Calculations on Se substituting for S in Ti2InS [R3m] (1 in 7) with HSEsol yield a density of states within about 0.4 eV of the Fermi level of 0.515 states/eV per atom.
With PET-OMAD-S (machine-learned potential), we obtain for CaMg3 [P63/mmc] an energy of formation of -0.06 eV per atom.
Calculations on the (110) surface of SrMgLaIn [F-43m] (14.0 Å film) with HSE yield a density of states within about 0.2 eV of the Fermi level of 0.500 states/eV per atom.
With PET-MAD-S 1.6 (machine-learned potential), we obtain for Zr6Mo3W [Amm2] an energy of formation of 0.08 eV per atom.
With HSE, we obtain for Pd substituting for Sc in thortveitite (scandium disilicate) [C2/m] (16.7% Pd) a calculated widest gap near the Fermi level of 2.601 eV, a calculated gap between filled and empty levels of 2.487 eV, a net spin moment of the cell of 1 μB and a largest spin moment on one atom of 0.652 μB.
Calculations on a neutral Al vacancy in Ga6Al2As7Sb [Pmm2] (32-atom cell, from the pure elements) with r²SCAN yield a defect formation energy of 4.13 eV.
With r²SCAN, we obtain for WV2IrO8 [Imm2] a density of states within about 0.4 eV of the Fermi level of 0.227 states/eV per atom, a spin polarisation near the Fermi level of 82.48 % and a largest spin moment on one atom of 1.431 μB.
Calculations on PdAu3In [Cmcm] with GGA-PBEsol yield a volume of 17.1 Å³ per atom.
Calculations on the (010) surface of MgNiSi [Pnma] (7.9 Å film) with GGA-PBEsol yield a surface energy of 1.55 J/m².
With HSE, we obtain for the (110) surface of PbBiO2Cl [Cmcm] (20.4 Å film) a surface energy of 0.33 J/m².
Calculations on the neutral Ga self-interstitial in InGa7Se5S3 [P3m1] (48-atom cell, from the pure elements) with SCAN+rVV10 (remark: doubtful: it includes the strain energy of another functional's geometry) yield a defect formation energy of 2.16 eV.
Calculations on Na2ThAs2 [P-3m1] with HSE yield a lattice constant a of 4.474 Å, a lattice constant c of 7.590 Å, a density of 5.399 g/cm³, a mean distance to the nearest neighbour of 2.919 Å and a shortest distance between two atoms of 2.895 Å.
With WC, we obtain for a neutral Si-on-Sn antisite in SnGe14Si [P3m1] (64-atom cell) a calculated gap between filled and empty levels of 0.000 eV.
Calculations on Zr2AlFe7Au2 [Pm] (far pair) with PBEsol+DMFT yield a largest lasting moment of a d shell in the paramagnet of 1.792 μB and a largest instantaneous moment of a d shell of 2.360 μB.
Calculations on the (100) surface of Nb2Ti3C5 [C2/m] (8.9 Å film) with r²SCAN yield a density of states within about 0.2 eV of the Fermi level of 0.321 states/eV per atom.
With LDA, we obtain for ZnHg2S3 [P1] (remark: doubtful) a hole mass (harmonic mean over directions) of 0.618 m_e.
With HSE, we obtain for the (100) surface of HfTiZnGa [I-4m2] (6.2 Å film) a calculated band gap of 0.00 eV.
Calculations on Sc3NiC4 [Immm] with HSE yield a density of states within about 0.2 eV of the Fermi level of 0.137 states/eV per atom.
Calculations on TiCo2B4 [Immm] with GGA-PBEsol yield a density of states within about 0.4 eV of the Fermi level of 0.516 states/eV per atom.
Calculations on the (10-10) surface of LaScNi2Ga2 [P-3m1] (11.0 Å film) with GGA-PBEsol yield a surface energy of 1.78 J/m².
Calculations on Hf substituting for Ti in TiMoS4 [P-6m2] (1 in 4) with LAK yield a density of states within about 0.4 eV of the Fermi level of 0.253 states/eV per atom.
With r²SCAN, we obtain for Cu substituting for Pt (next to 8 Fe and 4 Pt) in Fe5Pt3 [Cmmm] (1 in 12) a substitution energy of 0.60 eV.
Calculations on the (010) surface of α-osmium tetraphosphide (14.0 Å film) with HISS yield a calculated smallest direct gap of 1.375 eV. Measurements on bulk OsP4 (h, triclinic, P-1) find a band gap of 0.6 eV (powder, 450 to 500 K, thermal gap, twice the resistivity activation energy, resistivity vs temperature).
Calculations on Au6Ag5Cu [Immm] with GGA-PBEsol yield a calculated band gap of 0.00 eV.
Calculations on wurtzite cadmium selenide with DSH yield a calculated widest gap near the Fermi level of 1.759 eV and a calculated gap between filled and empty levels of 1.759 eV. As measured, it has a band gap of 1.74 eV (α, 298 K).
Calculations on Co substituting for Ti in NiAs-type titanium monosulfide (1 in 18) with r²SCAN yield a spin polarisation near the Fermi level of 1.54 % and a largest spin moment on one atom of 1.885 μB.
Calculations on Sc substituting for Zr in TiP-type zirconium monophosphide (25% Sc) with MGGAC yield a density of states within about 0.4 eV of the Fermi level of 0.334 states/eV per atom.
Calculations on the (110) surface of CoPtCuAl5 [P4mm] (10.0 Å film) with GGA-PBEsol yield a density of states within about 0.2 eV of the Fermi level of 0.431 states/eV per atom, a largest spin moment on one atom of 0.000 μB and a spin polarisation near the Fermi level of -4.28 %.
Calculations on the (10-10) surface of Mg2Ga [P-62m] (14.0 Å film) with GGA-PBEsol yield a surface energy of 0.74 J/m².
Calculations on NaSrLaF6 [P3] with GW (G0W0 from HSE06) yield a calculated widest gap near the Fermi level of 11.51 eV and a calculated gap between filled and empty levels of 11.51 eV.
With PET-MAD-S 1.6 (machine-learned potential), we obtain for the neutral H interstitial in KCuF3 (potassium copper fluoride) [Pm-3m] (40-atom cell, from the pure elements) a defect formation energy of 2.83 eV.
With GGA-PBEsol, we obtain for the (100) surface of LaNi2SnP [P4/nmm] (8.5 Å film) a density of states within about 0.2 eV of the Fermi level of 0.729 states/eV per atom.